Computed values

r²SCAN predicts that ZrSnSe4 in Cmmm (at 4.5 GPa) has a near-Fermi-level density of states (DOS, window half-width ≈ 0.2 eV) of 0.126 states/eV per atom.

revPBE gives an isolated sheet of GeSb2S4 (on the lattice of GeSb2Se4) (remark: doubtful) a near-Fermi-level density of states (DOS, window half-width ≈ 0.2 eV) of 0.133 states/eV per atom.

MS2 gives CuTe in Fm-3m a near-Fermi-level density of states (DOS, window half-width ≈ 0.2 eV) of 0.489 states/eV per atom and an average v_F of 9.668 10⁵ m/s.

revPBE predicts that VMo2TaC4 in R3m has a near-Fermi-level density of states (DOS, window half-width ≈ 0.2 eV) of 0.509 states/eV per atom.

GGA-PBE gives Ni6ZnAlC2 in P4/mmm a near-Fermi-level density of states (DOS, window half-width ≈ 0.2 eV) of 0.534 states/eV per atom.

DFT-LDA predicts that HfTiGeSi3 in C2 has a near-Fermi-level density of states (DOS, window half-width ≈ 0.2 eV) of 0.355 states/eV per atom.

GGA-PBE predicts that AlB2-type ZrB2 in P6/mmm has a near-Fermi-level density of states (DOS, window half-width ≈ 0.2 eV) of 0.105 states/eV per atom.

WC gives TaWMoP3 in Amm2 (+2.4% uniaxial strain along [100]) a near-Fermi-level density of states (DOS, window half-width ≈ 0.2 eV) of 0.434 states/eV per atom.